With WC, we obtain for cubic Co3 Ga1 in Pm-3m, cubic ((001)-plane biaxial strain: +1%) a magnetization M of 0.98 μB/atom.
With GGA-PBEsol, we obtain for tetragonal Co1 Pd2 Pt2 in I4/mmm, tetragonal (at p = 5 GPa) a magnetization M of 0.59 μB/atom.
With MS-B86bl, we obtain for tetragonal As2 Ca2 Cl2 O1 Ti2 in I4/mmm, tetragonal a magnetization M of 0.15 μB/atom.
Calculations on monoclinic Cr1 P8 V1 in C2, monoclinic (using the TiCrP8 cell parameters) with GGA-PBEsol yield a magnetization M of 0.01 μB/atom.
With optB88-vdW, we obtain for cubic Cr1 Ir1 Ti1 Zn1 in F-43m, cubic (under uniaxial strain of -3% in the [001] direction) a magnetization M of 0.73 μB/atom.
With LDA (VWN), we obtain for cubic Ge1 Ru3 in Fm-3m, cubic (using the Fe3Ge cell parameters) a magnetization M of 0.00 μB/atom.
Calculations on FeCoNi5 in Imm2 (on the lattice of FeNi5Pt) with GGA-PBEsol yield a magnetization M of 1.07 μB/atom.
With HSE06, we obtain for Cr2TiTe2Se2 in Cm a magnetization M of 1.14 μB/atom.
Calculations on trigonal Ag1 Co4 Ta3 in P3m1, trigonal with r²SCAN yield a magnetization M of 0.79 μB/atom.
Calculations on tetragonal Al2 Co1 Ir2 Re1 Ti2 in P-4m2, tetragonal with HSE06 yield a magnetization M of 0.10 μB/atom.
With OFR2, we obtain for B2 MnPd in Pm-3m, cubic ((001)-plane biaxial strain: +1.2%) (remark: not the ground state) a magnetization M of 2.22 μB/atom.
Measurements on unstrained Fe3Pt (Cu3Au (L1_2) type, ordered, Pm-3m) find a saturation moment per atom of 2.2 μB (extrapolated to 0 K, magnetization). Calculations on L12-ordered Fe3Pt ((111)-plane biaxial strain: +0.5%) with GGA-PBEsol yield a magnetization M of 2.10 μB/atom.
Calculations on orthorhombic Au2 V1 in Cmcm, orthorhombic (under uniaxial strain of -1.5% in the [100] direction) with GGA-PBEsol yield a magnetization M of 0.00 μB/atom.
With MVS, we obtain for Cs2InCrBr6 in Fm-3m (remark: not the ground state) a magnetization M of 0.30 μB/atom.
With GGA-PBEsol, we obtain for triclinic Cl3 Co1 I1 Mg1 in P1, triclinic a magnetization M of 0.50 μB/atom.
With r²SCAN, we obtain for AlCo2Cu4 in P1 a magnetization M of 0.45 μB/atom.
Calculations on monoclinic Ag1 F4 Ni1 in P21/c, monoclinic (+−+− spin arrangement) with HSE06 yield a magnetization M of 0.00 μB/atom.
Calculations on tetragonal Ag3 Ti5 in P4/mmm, tetragonal with GGA-PBEsol yield a magnetization M of 0.08 μB/atom.
Calculations on MnNi5Ga4 in P4/mmm (at 20 GPa) with r²SCAN yield a magnetization M of 0.46 μB/atom.
With HISS, we obtain for tetragonal La1 Nd2 O1 Sn1 in P4/mmm, tetragonal ((001)-plane biaxial strain: +1%) (remark: doubtful: the cells may be in different spin or electronic states, so their differences needn't come from the stated change) a magnetization M of 1.39 μB/atom.
Calculations on tetragonal Co1 Mn1 Ru3 in I4mm, tetragonal with r²SCAN (remark: not the ground state; doubtful) yield a magnetization M of 1.11 μB/atom.
Calculations on NdGaO3 in Pm-3m with GGA-PBEsol yield a magnetization M of 0.60 μB/atom.
With LDA, we obtain for tetragonal Fe3 W1 in P4/mmm, tetragonal a magnetization M of 1.52 μB/atom.
With r²SCAN, we obtain for hexagonal Fe2 La1 Pb1 in P63/mmc, hexagonal a magnetization M of 1.13 μB/atom.
Calculations on orthorhombic Fe8 Mn1 Ni3 in Pmmm, orthorhombic with WC yield a magnetization M of 2.15 μB/atom.
Calculations on tetragonal Cr1 Cu3 Pt4 in I4/mmm, tetragonal with BEEF-vdW yield a magnetization M of 0.34 μB/atom.
Calculations on cubic Cu1 O4 Rh2 in Fd-3m, cubic with SCAN yield a magnetization M of 0.15 μB/atom.
With r²SCAN, we obtain for trigonal Co1 Ge2 Ni3 in P3m1, trigonal (using the PtNi3Ge2 cell parameters) a magnetization M of 0.24 μB/atom.
Calculations on Ruddlesden–Popper Sr3V2O7 in I4/mmm with GGA-PBEsol yield a magnetization M of 0.01 μB/atom.
Calculations on monoclinic Co1 Pd4 Pt3 in C2/m, monoclinic (using the CoPt3Ni4 cell parameters) with r²SCAN yield a magnetization M of 0.48 μB/atom.
Calculations on AlB2-type CrB2 ((0001) in-plane biaxial strain of +3%, no out-of-plane cell relaxation) with PBEsol+SOC yield a magnetization M of 0.24 μB/atom.
With HSE12s, we obtain for tetragonal Ge2 Ni2 Np1 in I4/mmm, tetragonal (remark: not the ground state) a magnetization M of 0.67 μB/atom.